DFT results

Q: What does r²SCAN give for O4SiSn in Pnc2, no. 30?
A: The mean distance from Si to its 6 nearest neighbours is 1.852 Å.

Q: What does PBEsol give for HfMn3Fe3Si5Ge in P1 (remark: not the ground state)?
A: The mean distance from Si to its 6 nearest neighbours is 2.448 Å.

Task: estimate the r²SCAN result for O8Si3Sn in Immm, no. 71.
Answer: mean distance from Si to its 6 nearest neighbours 1.815 Å